(213̄1) GaMg₆Ge₂ surface (No. 189)
functional: r²SCAN+rVV10
surface energy: 0.92 J/m2

(110) NiYSi₂ surface (No. 63), spin polarization neglected
functional: r²SCAN
surface energy: 1.55 J/m2

Hf2TiO6 (Pbcn), (010) surface
functional: r²SCAN
surface energy: 1.31 J/m2

(201) Ga₆TiLi surface (No. 123)
functional: r²SCAN
surface energy: 0.78 J/m2

(131) TiSc₅N₆ surface (No. 12)
functional: r²SCAN
surface energy: 1.38 J/m2

(111) cubic barium chloride surface (No. 225)
functional: r²SCAN+rVV10
surface energy: 0.29 J/m2

(101̄1) Co₈Hf₃Sc surface (No. 160)
functional: r²SCAN
surface energy: 2.40 J/m2

(403̄) La₂BC surface (No. 12)
functional: r²SCAN
surface energy: 0.72 J/m2